Computed values

Compound	System	Theory	Remark	ΔrH(298 K) [kJ mol⁻¹]	ΔG of reaction at 100 °C and 1 bar [kJ mol⁻¹]	ΔG of reaction at 200 °C and 1 bar [kJ mol⁻¹]	ΔG of reaction at 300 °C and 1 bar [kJ mol⁻¹]	ΔG of reaction at 400 °C and 1 bar [kJ mol⁻¹]
gas-phase abstraction Ru(dmbd)(CO)3 + H → Ru(CH3C(CH2)C(CH2)CH2)(CO)3 + H2	dmbd: 2,3-dimethylbutadiene	ωB97M-V//ωB97X-D3(BJ)	this method missed its lab check on transition metals' reaction enthalpies	-40.6	-49.2	-51.9	-54.6	-57.5